According to HSE06 on r2SCAN geometries, an O atom (bonded to 2 Ga and 1 Zn; 3.96 Å from the defect) at interstitial H (charge +1; as a hydroxyl; nearest metals Ga at 2.2 Å, Ga at 2.3 Å, Ga at 2.6 Å, Ga at 2.8 Å and Ga at 3.4 Å) in amorphous ternary oxide containing gallium and zinc in a mole ratio of 2 to 1 (remark: such values missed their lab check; a learned potential made the glass; the sign means little, as η is near 1) has a ¹⁷O C_Q of -5.43 MHz.

At the r2SCAN level, Ge (Fd-3m, No. 227) (in shear on (001) along [110], other stresses relaxed) shows a strain perpendicular to the slip plane at a shear strain of 1.4% of 0.0 %, a strain perpendicular to the slip plane at a shear strain of 3.5% of 0.1 %, a strain perpendicular to the slip plane at a shear strain of 7% of 0.5 %, a strain perpendicular to the slip plane at a shear strain of 10.5% of 1.0 %, a strain perpendicular to the slip plane at a shear strain of 14% of 1.6 % and a strain perpendicular to the slip plane at a shear strain of 17.5% of 2.4 %.

At the r2SCAN+rVV10 level, the etch step *MoCl3 + *Cl → MoCl4(g) (the Mo is an adatom, and takes Cl from the terrace) on Mo(110) with a terrace Cl coverage of 5.4 nm⁻² (1.12 nm² cell) (remark: not checked against measurements; a structure isn't fully relaxed) shows a surface reaction energy before product desorption of -0.31 eV.

At the r2SCAN level, an O atom (neighbours Zn at 1.97 Å (which has 4 O), Zn at 2.00 Å (5 O), Ga at 2.03 Å (5 O), In at 2.35 Å (4 O); 3.25 Å from the defect) at an O vacancy holding one H (charge 0; as H on metal; the missing O was bonded to 1 In, 1 Ga and 1 Zn; nearest metals Ga at 1.7 Å, In at 1.8 Å, Zn at 2.1 Å, Ga at 3.5 Å and Zn at 3.6 Å) in amorphous indium gallium zinc oxide with an atomic ratio of In:Ga:Zn = 1:4:1 (remark: a learned potential made the glass; it may ionize in a larger cell; this form is never the stable one in HSE06) shows a s-orbital spin population in the atom's PAW sphere of 0.007 electrons and an on-site p spin magnetisation within the PAW radius of 0.048 electrons.

At the r2SCAN+rVV10//rev-vdW-DF2 level, the reaction CuI* + BH2* → Cu* + BH2I* on Cu(111) (remark: the same calculation in rev-vdW-DF2 missed its lab check; no saddle was found on the path; a reactant or product has no intact minimum) shows a forward barrier on the proposed reaction coordinate, measured from the reactants adsorbed apart from each other of 0.32 eV.

At the r2SCAN-D4//ωB97X-D3(BJ) level, vapor-phase Ru(CO)₄(NH₃) splitting into neutral Ru(CO)₄ and NH₃ fragments (remark: not checked against measurements) shows an energy required to break the bond at T = 0 K of 0.97 eV.

At the ωB97M-V/SMD//B3LYP-D4 level, the intermediate in the aqueous cleavage of the Si-O bond of Si(CH(CH3)2)(OH)2-OSiH3 (a cluster model of a low-k film or a silane's monolayer) by OH⁻ (3 further explicit waters, etchant at 1 mol/L, associative path; at this point: adduct) shows a Wiberg bond order (WBO) of the silicon–oxygen bond to the leaving group of 0.47, an IAO charge on the central Si atom of 1.74 e and a net atomic charge of the leaving O from IAO population analysis of -1.02 e.

According to optB88-vdW//rev-vdW-DF2, the reaction AlH(N(CH3)2)2* → AlH(N(CH3)2)* + N(CH3)2* on Al/Co-terminated CoAl(110) (remark: this method puts whole depositions too far uphill) has a ΔE_rxn (species adsorbed separately) of 0.35 eV.